1. InGaZnO₄ in a low-density amorphous state at 5.53 g/cm³, Zn atom (bonded to 5 O at 1.97 to 2.42 Å), defect-free, quenched sample 1: LAK on r2SCAN geometries (remark: such values missed their lab check; a learned potential made the glass) C_Q(⁶⁷Zn) 16.2 MHz